Calculated properties

the reaction Ta((CH3)3CN)(N(CH3)2)(NH)* → Ta((CH3)3CN)(N(CH3)2)* + NH* on N-terminated ε-TaN(10-11) was studied in harmonic transition-state theory on RPBE//rev-vdW-DF2, where its log10(k_1/s⁻¹), forward step, T = 200 °C equals -0.6, its log10(k_1/s⁻¹), forward step, T = 300 °C equals 1.7, its log10(k_1/s⁻¹), forward step, T = 400 °C equals 3.3 and its 300 °C reverse rate constant per site at unit coverages, log10(k/s⁻¹) equals 6.5. Within harmonic transition-state theory on RPBE//rev-vdW-DF2, the surface reaction cyclo[C(C)CHCHCHCH](ads) → cyclo[C(C)CCHCHCH](ads) + H(ads) on Rh(111) is found to have a log10(k_1/s⁻¹), forward step, T = 200 °C of 4.3, a log10(k_1/s⁻¹), forward step, T = 300 °C of 6.0, a log10(k_1/s⁻¹), forward step, T = 400 °C of 7.2 and a 300 °C reverse rate constant per site at unit coverages, log10(k/s⁻¹) of 8.3. Within harmonic transition-state theory on optB88-vdW//rev-vdW-DF2, the reaction Ir(acac)3* + O* → Ir(CH3C(O)CC(CH3)O)(acac)2* + OH* on Ir(111) (acac: acetylacetonate) (remark: the same calculation in rev-vdW-DF2 missed its lab check on barriers; the barrier may be far too high, as the path may not begin at the reactant's lowest pose) is found to have a base-10 logarithm of the per-site forward rate constant in s⁻¹ at 200 °C and unit coverages of 0.1, a base-10 logarithm of the per-site forward rate constant in s⁻¹ at 300 °C and unit coverages of 2.5, a base-10 logarithm of the per-site forward rate constant in s⁻¹ at 400 °C and unit coverages of 4.2 and a 300 °C reverse rate constant per site at unit coverages, log10(k/s⁻¹) of -3.5. Within harmonic transition-state theory on RPBE//rev-vdW-DF2, MoH_ads + H_ads -> Mo_ads + H2_ads on Mo5Si3(110) (Si-terminated) (remark: only an estimate, as no saddle converged) is found to have a base-10 logarithm of the per-site forward rate constant in s⁻¹ at 200 °C and unit coverages of 3.2, a base-10 logarithm of the per-site forward rate constant in s⁻¹ at 300 °C and unit coverages of 5.0, a base-10 logarithm of the per-site forward rate constant in s⁻¹ at 400 °C and unit coverages of 6.2 and a 300 °C reverse rate constant per site at unit coverages, log10(k/s⁻¹) of 9.4.